Compound  Space group  System  Functional  Result
Fe2Ge  P-62m  (10-10) surface, 17.1 Å film  DFT (r2SCAN)  ⟨d_NN⟩ 2.428 angstrom; film thickness (nucleus to nucleus) 15.88 angstrom; min. internuclear distance 2.331 angstrom
cubic BaNbO₃  -  -  PBEsol+DMFT  max. long-lived d moment (PM state) 0.196 Bohr magnetons; largest unscreened (instantaneous) d-shell local moment 1.488 Bohr magnetons